Computed values

r²SCAN+rVV10 gives the reaction [C5H7O2]* + Ru(dmbd)(CO)3 → [C5H7O2]Ru(dmbd)(CO)2* + CO (Ru(dmbd)(CO)3 = tricarbonyl(2,3-dimethylbutadiene)ruthenium) at a full inhibitor layer of acetylacetone (enol) (bound by Hacac → C5H7O2* + ½ H2; 2.5 per nm²), less one molecule per cell, on clean (0001) surface of ruthenium (1.57 nm² supercell) (remark: not checked against measurements; a spectator ligand has slipped on or left its metal; other bonds change too) a ΔE, separated reactants → adsorbed products of -1.75 eV.
CCSD(T)//ωB97X-D3(BJ) gives the gas-phase ion-pair formation e⁻ + c-C3F6O → C3F5O⁺ (SMILES FC(F)(F)[C]1OC1(F)F) (rearranged) + F⁻ + e⁻ (parent molecule: hexafluoropropylene oxide) (remark: not checked against measurements) a thermodynamic energy threshold E_thr at 0 K of 10.06 eV.
r²SCAN+rVV10 gives wurtzite GaN with Mg on 25% of the cation sites and Nb on 12.5% of the cation sites (stress-free, one quasi-random Ga30Mg12Nb6N48 cell, single domain) a frozen-ion piezoelectric constant e33 of -0.79 C/m2, an e33 (internal-strain contribution) of 2.08 C/m2 and a clamped-ion elastic stiffness C33 of 389 GPa.
B2GP-PLYP-D3(BJ)//ωB97X-D3(BJ) gives gaseous GeFCl3 (name: trichlorofluorogermane) (remark: not checked against measurements) an IP_ad of 11.66 eV, a vertical first electron affinity of 0.45 eV, an EA_adiab of 1.84 eV and an anion VDE of 3.54 eV.
B2GP-PLYP-D3(BJ)//ωB97X-D3(BJ) predicts that dissociative electron attachment to gas-phase MoBr₂(CO)₄ producing MoBr₂(CO)₃⁻ and CO (remark: not checked against measurements) has a thermodynamic energy threshold E_thr at 0 K of -2.36 eV.
harmonic transition-state theory on rev-vdW-DF2 gives the reaction Al(CH3CH(CH2)CH3)3Cl* + RhCl2* → Al(CH3CH(CH2)CH3)2Cl* + Rh(CH3CH(CH2)CH3)Cl2* on Al/Rh-terminated RhAl(110) (remark: this method missed its lab check on barriers; a much lower path may exist; further bonds break past the saddle) a log₁₀(k1/s⁻¹), forward step, per site with θ = 1 for each adsorbed reactant, T = 200 °C of -0.1, a log₁₀(k1/s⁻¹), forward step, per site with θ = 1 for each adsorbed reactant, T = 300 °C of 2.2 and a log₁₀(k1/s⁻¹), forward step, per site with θ = 1 for each adsorbed reactant, T = 400 °C of 3.9.
r²SCAN gives polar Pca2₁ ZrO₂ containing Sc on 6.25% of cation sites together with compensating O-site vacancies on 1.56% of O sites (ε = -2% (biaxial), (111) film, Zr₃₀Sc₂O₆₃ SQS supercell, uniform P reversal along the tetragonal-mediated path) (remark: not checked against measurements; probably an upper bound) a ferroelectric switching barrier of 23.0 meV per formula unit.
LAK ΔSCF on r²SCAN geometries predicts that an O atom (neighbours Zn at 1.93 Å (which has 4 O), Zn at 1.94 Å (4 O), Zn at 1.94 Å (4 O), In at 2.16 Å (6 O)) in amorphous oxide with a metal composition of In:Ga:Zn = 1:1:4 (defect-free quenched configuration #2) (remark: not checked against measurements; a learned potential made the glass) has a ΔEB(O 1s) with respect to the pristine-film O average of -0.08 eV.
PBEsol at r²SCAN's lattice gives the N-C pair (N_Si–Cᵢ) in diamond cubic silicon (charge state -1, C1 symmetry) a mean bond length d_N–Si from the defect N to its 3 nearest Si atoms (64-atom host supercell, 1×1×1 k-mesh) of 1.777 Å and a mean bond length d_C–Si from the defect C to its 4 nearest Si atoms (64-atom host supercell, 1×1×1 k-mesh) of 1.976 Å.
a collision-limit estimate on PBE0-D3(BJ) predicts that the gas-phase reaction SnCl3I → SnCl3 + I (remark: not checked against measurements) has a log10 of the upper-bound first-order rate constant (s⁻¹) in the high-pressure limit at 200 °C of -8.8, a log10 of the upper-bound first-order rate constant (s⁻¹) in the high-pressure limit at 300 °C of -4.3 and a log10 of the upper-bound first-order rate constant (s⁻¹) in the high-pressure limit at 400 °C of -1.2.
r²SCAN+rVV10 predicts that H₂S on rutile GeO₂(110) with a fluorinated surface of 5.6 terminal and 5.6 bridging F per nm² (non-dissociative adsorption, θ = 0.93 nm⁻²) (remark: not checked against measurements; depends on the slab's thickness) has an electronic adsorption energy ΔE_ads, exothermic negative of -0.31 eV.
HSE06//r²SCAN+rVV10 predicts that the reaction OH(surface) + HBr(g) → Br(surface) + H2O(g) on reconstructed hydroxylated hexagonal La₂O₃(0001) (OH-terminated) with 5.0 OH/nm² replaced by Br (1.20 nm² surface cell) (remark: not checked against measurements; a rebuilt layer, which a real surface needn't reach) has an integral reaction energy at this coverage, averaged from zero coverage of -0.88 eV and an incremental reaction energy, averaged from 2.5 per nm² up to this coverage of -0.56 eV.
transition-state theory on RPBE//r²SCAN+rVV10 gives the reaction SiH3CH3(g) → SiH2CH3* + H* (dissociative adsorption) at the two atoms of one dimer (bare Si and bare Si) on clean Si0.5Ge0.5(001)-2×1, strained to the lattice of Si (−2.0%) (2.36 nm² cell) (remark: r2SCAN+rVV10 missed its lab check on barriers; one random arrangement of the alloy) a log10 of the reaction rate per free site in s⁻¹ from the gas at 1 Torr and 400 °C of -1.9, a log10 of the reaction rate per free site in s⁻¹ from the gas at 1 Torr and 600 °C of -1.0, a log10 of the reaction rate per free site in s⁻¹ from the gas at 1 Torr and 800 °C of -0.4 and a log10 of the reaction rate per free site in s⁻¹ from the gas at 1 Torr and 1000 °C of 0.0.
r²SCAN-D4/SMD//B3LYP-D4 predicts that the reaction of water with GeH(GeH₃)F-H (a cluster model for germanium) that breaks the Ge-H bond in aqueous solution (extra explicit H2O: 3, medium: pure water, mechanism: associative) (remark: this method missed its lab check; the change with temperature is unreliable; ωB97M-V's barriers for Ge and SiGe are far above those from measured etch rates) has a log10 of the reaction rate per bond in 1/s from the Eyring equation for pure water at 80 °C of -5.5 and a log10 of the reaction rate per bond in 1/s from the Eyring equation for pure water at 160 °C of -3.7.
r²SCAN+rVV10 predicts that polar orthorhombic (Pca21) Hf₀.₅Zr₀.₅O₂ with Sc on 6.25% of the cation sites and F on 3.12% of the anion sites (zero stress, one Hf₁₅Zr₁₅Sc₂O₆₂F₂ SQS supercell, coherent switching, oxygen moving across the cation planes, Pbcm pathway) (remark: not checked against measurements) has a ferroelectric switching barrier of 140.1 meV per formula unit, an energy difference between the reversed and initial states at fixed dopant positions of 1.1 meV per formula unit and a c-axis spontaneous polarization, half the polarization change on switching of 65.6 μC/cm².
r²SCAN+rVV10 predicts that an unsupported (111) nanosheet comprising 5 cationic layers of orthorhombic Pca21-ZrO₂ (polar axis c, with 1 × (O²⁻ added on the positive face and O²⁻ taken off on the negative face) per 46 Å² cell) (remark: not checked against measurements; the k-mesh can miss a band edge) has an electron affinity from the bulk CBM at the positive polar surface of 1.93 eV and an electron affinity E_vac − EC (bulk EC, surface with negative bound polarization charge) of 1.74 eV.